DFT results

LDA+U run on HfWO4 [P-421m] finished: mean density of states in a window of roughly ±0.4 eV centred on EF = 0.383 states/eV per atom
r2SCAN meta-GGA run on HfRh5 [Cmmm] finished: cell length a = 3.865 Å, length of lattice vector b = 11.74 Å, c = 3.869 Å, mass density = 13.11 g/cm³, mean NN distance = 2.706 Å, shortest Hf–neighbor distance in the first coordination shell = 2.735 Å